Q: What does r2SCAN on r2SCAN+rVV10 geometries give for a Br atom (bonded to 3 Ru of the surface) of reacted Br2 (split into 2 × Br (on Ru)) on Ru(0001) slab with H adatoms in threefold fcc sites at full monolayer coverage (0.99 nm⁻² coverage) (remark: other products may be lower)?
A: The Bader effective charge of bromine in the ground state is -0.25 e, the Bader charge on Br in the core-hole state, including the charge of the hole is 0.09 e and the core-hole-induced increase in the adsorbate's Bader electron count (overestimates CT) is 0.70.